Au8In2SnPbSb4 [Cmmm]
functional: HSEsol+SOC
density of states within about 0.4 eV of the Fermi energy: 0.374 states/eV per atom

HfZrAl4 [F-43m]
functional: r2SCAN
atomic volume: 17.3 Å³/atom